Simulation summary

monoclinic Hg$_5$SeTe$_4$(010) (Cm, no. 8) (6.8 Å film) was studied in PBEsol, where its calculated electronic band gap equals 0.7 eV.